Simulation summary

| crystal | symmetry | system | functional | result |
|---|---|---|---|---|
| Ga7AlTe3Se5 | P3m1, trigonal | substitutional Cl impurity at the Se site (Cl_Se) (site 4 of 5), 6.67% Cl-doped | HSE06+D3(BJ) | calculated maximum bandgap in the neighbourhood of the Fermi energy 1.007 eV; maximum site-projected spin moment 0.093 μB |
| TiHfCN | P4/mmm, tetragonal | neutral missing Ti atom (v_Ti), 32-atom simulation cell | DFT (PBEsol) | N(E) within ~0.4 eV of E_F 0.238 states/eV per atom |
| Ba3Pd3Cu | - | film, in (001) orientation,, film thickness ~15 Å, plane indexed on the ordered lattice, Zn replacing the outermost Pd atoms | DFT (PBEsol) | ⟨d_NN⟩ 2.791 angstrom; height difference Δz between the highest and lowest atoms 12.62 angstrom; minimum distance d_min from a substitution site to any atom in the rest of the slab 2.536 angstrom |
| GeSc2Te4 (100) surface | I-4m2, tetragonal | 8.7 Å slab | hybrid DFT (HSE06) | calculated E_g (direct) 1.172 eV |
| Sc4CdZnO8 | F-43m | neutral O vacancy (next to 3 Sc and 1 Zn), 28-atom cell, from the pure elements | vdW-DF2 | E_form 5.71 eV |
| LaY2Li2Ag | I4mm, tetragonal | - | DFT (r2SCAN) | mass per unit volume 4.646 g/cc; ⟨d_NN⟩ 3.180 angstrom; lattice parameter along the a axis 5.224 angstrom; unit-cell edge length c 22.97 angstrom; mean interatomic distance between silver and its 13 nearest neighbouring atoms 3.382 angstrom; mean interatomic distance between lithium and its 13 nearest neighbouring atoms 3.422 angstrom |
| Ti5Ni3 | P4/mmm, tetragonal | substitutional Sc impurity at the Ti site (Sc_Ti) (14-fold site), site fraction 1/20 | DFT (PBEsol) | substitutional energy 0.27 eV |
| YScIrNi (110) surface | F-43m, cubic | 4.6 Å slab | hybrid DFT (HSE06) | work function 3.02 eV |
| Mg2Pb5S4Se3 | Cm | P substituting for Se (site 2 of 3), 1 in 9 | DFT (r2SCAN) | substitutional energy 2.15 eV |
| RuAl2 (001) surface | I4/mmm, tetragonal | 4.2 Å slab | DFT (PBEsol) | surface energy σ 1.84 J/m² |
| Sr2RuAgO6 | R3, rhombohedral | substitutional Ba impurity at the Sr site (Ba_Sr) (6-fold site), site fraction 1/8 | optPBE-vdW | calculated gap between the highest occupied and lowest unoccupied levels 0.000 eV |
| Sn3Ge4 | P1, triclinic | substitutional As impurity at the Sn site (As_Sn) (site 2 of 6), site fraction 1/12 | hybrid DFT (HSE06) | N(E) within ~0.4 eV of E_F 0.144 states/eV per atom |